With HSE06 on r2SCAN geometries, we obtain for an O atom (bonded to 2 Ga and 1 Zn; 3.26 Å from the defect) at interstitial H (charge +1; as a hydroxyl; nearest metals Zn at 2.5 Å, In at 2.6 Å, Ga at 2.6 Å, Zn at 2.6 Å and Zn at 2.8 Å) in InGaZnO$_4$ in a low-density amorphous state at 4.75 g/cm³ (remark: such values missed their lab check; a learned potential made the glass; includes a lasting rearrangement of the glass) a ¹⁷O quadrupolar coupling constant C_Q of 5.42 MHz.

Calculations on an O atom (bonded to 3 In; 3.12 Å from the defect) at an O vacancy holding one H (charge +1; as H on metal; the missing O was bonded to 3 In; nearest metals In at 2.0 Å, In at 2.5 Å, Zn at 2.8 Å, In at 2.9 Å and In at 3.3 Å) in amorphous In-Ga-Zn oxide (In:Ga:Zn = 4:2:3) with HSE06 on r2SCAN geometries (remark: such values missed their lab check; a learned potential made the glass; the sign means little, as η is near 1) yield a ¹⁷O quadrupolar coupling constant C_Q of 3.48 MHz.

Calculations on an O atom (bonded to 2 Ga and 1 Zn; 2.93 Å from the defect) at interstitial H (charge -1; as H on metal; nearest metals Zn at 1.7 Å, Zn at 1.8 Å, Zn at 1.9 Å, Ga at 3.1 Å and Ga at 3.5 Å) in amorphous Ga-Zn-O with Ga:Zn = 2:1 with HSE06 on r2SCAN geometries (remark: such values missed their lab check; a learned potential made the glass; usually not the lowest form at this charge; includes a lasting rearrangement of the glass) yield a ¹⁷O quadrupolar coupling constant C_Q of 5.65 MHz.

Calculations on an O atom (bonded to 1 Ga and 3 Zn at 1.85 to 2.05 Å) in amorphous 1:1:4 indium-gallium-zinc oxide (quenched sample no. 1, free of defects) with r2SCAN with semicore states (remark: such values missed their lab check; a learned potential made the glass) yield a ¹⁷O quadrupolar coupling constant C_Q of -2.39 MHz.

With HSE06 on r2SCAN geometries, we obtain for an O atom (bonded to 3 In and 1 Zn; 2.71 Å from the defect) at interstitial H (charge -1; as a hydroxyl; nearest metals In at 2.6 Å, Zn at 2.6 Å, In at 2.6 Å, In at 2.6 Å and Zn at 2.7 Å) in amorphous 2:1:1 indium-gallium-zinc oxide (remark: such values missed their lab check; a learned potential made the glass; it may ionize in a larger cell; metals trap two of the electrons, and in HSE06 such forms are almost never as stable as charge +1) a ¹⁷O quadrupolar coupling constant C_Q of 2.76 MHz.

Calculations on an O atom (bonded to 1 In and 2 Ga; 3.61 Å from the defect) at interstitial H (charge +1; as a hydroxyl; nearest metals Zn at 2.4 Å, Ga at 2.5 Å, In at 2.6 Å, In at 2.9 Å and Ga at 3.0 Å) in amorphous In-Ga-Zn oxide (In:Ga:Zn = 3:2:1) with HSE06 on r2SCAN geometries (remark: such values missed their lab check; a learned potential made the glass) yield a ¹⁷O quadrupolar coupling constant C_Q of 3.83 MHz.

Calculations on an O atom (bonded to 3 In and 1 Zn at 1.92 to 2.25 Å) in amorphous 1:3:2 indium-gallium-zinc oxide (quenched sample no. 5, free of defects) with LAK on r2SCAN geometries (remark: such values missed their lab check; a learned potential made the glass) yield a ¹⁷O quadrupolar coupling constant C_Q of 1.12 MHz.

Calculations on an O atom (bonded to 1 In, 1 Ga and 2 Zn at 1.89 to 2.11 Å) in amorphous 1:2:1 indium-gallium-zinc oxide (quenched sample no. 1, free of defects) with r2SCAN (remark: such values missed their lab check; a learned potential made the glass) yield a ¹⁷O quadrupolar coupling constant C_Q of 1.65 MHz and an electric field gradient asymmetry parameter of 0.89.

With r2SCAN, we obtain for an O atom (bonded to 1 In, 1 Ga and 1 Zn at 1.85 to 2.02 Å) in amorphous In-Ga-Zn oxide (In:Ga:Zn = 2:2:1) (defect-free, quenched sample 1) (remark: such values missed their lab check; a learned potential made the glass) a ¹⁷O quadrupolar coupling constant C_Q of 5.80 MHz and an electric field gradient asymmetry parameter of 0.31.

With LAK on r2SCAN geometries, we obtain for an O atom (neighbours In at 2.16 Å (which has 6 O), In at 2.16 Å (6 O), In at 2.22 Å (5 O), In at 2.32 Å (4 O); 3.7 Å from the defect) at an O vacancy (charge 0; the missing O was bonded to 4 In; nearest metals In at 1.7 Å, In at 2.1 Å, In at 2.5 Å, In at 2.6 Å and Ga at 3.8 Å) in amorphous In-Ga-O with In:Ga = 1:1 (remark: such values missed their lab check; a learned potential made the glass; includes a lasting rearrangement of the glass) a ¹⁷O quadrupolar coupling constant C_Q of 1.50 MHz and an electric field gradient asymmetry parameter of 0.61.

With r2SCAN, we obtain for an O atom (bonded to 1 In and 3 Zn; 3.26 Å from the defect) at an O vacancy holding one H (charge -1; as H on metal; the missing O was bonded to 1 In, 1 Ga and 2 Zn; nearest metals In at 1.7 Å, In at 2.1 Å, Zn at 2.2 Å, Ga at 2.7 Å and Zn at 3.2 Å) in amorphous In-Ga-Zn oxide (In:Ga:Zn = 1:1:2) (remark: such values missed their lab check; a learned potential made the glass; metals trap two of the electrons, and in HSE06 such forms are almost never as stable as charge +1; includes a lasting rearrangement of the glass) a ¹⁷O quadrupolar coupling constant C_Q of -0.95 MHz and an electric field gradient asymmetry parameter of 0.80.